With r²SCAN+SOC, we obtain for Ta5W3 (P4/mmm) a DOS near EF (about ±0.4 eV) of 0.897 states/eV per atom.

With PET-OMAD-S (machine-learned potential), we obtain for a neutral Te vacancy (next to 2 Cd and 2 Hg) in MgCd2HgTe4 (Amm2) (32-atom cell, from the pure elements) an energy of formation of 1.76 eV.

With PBEsol+SOC, we obtain for a substitutional nickel impurity at the zinc site (Ni_Zn) in ilmenite-type GeO3Zn (R-3) (1 of 8 replaced) a total spin magnetic moment of the cell of 1.997 μ_B, a largest local magnetic moment (spin contribution) of 1.559 μ_B and a magnitude of the largest atomic orbital magnetic moment of 0.147 μ_B.

With HISS, we obtain for Hf2NiPtSi2 (R3m) a V/N of 17.1 Å³/atom.